{"formula": "Sn2S3", "case": "Cl_S defect (2-fold site) in a sheet, on 1 of 18 sublattice sites", "xc": "MS0", "theoretical maximum gap around the Fermi energy [eV]": 1.171, "theoretical E_gap (HOMO-LUMO) [eV]": 0.000}